First-principles data

Q: What does hybrid DFT (HSE06) give for Bi2MoO6 (Pca21)?
A: The computed direct band gap is 3.13 eV and the computed band-gap energy (incl. SOC) is 3.10 eV.
In the lab, Bi2MoO6 (Pca21) shows an optical gap of 2.7 eV (γ).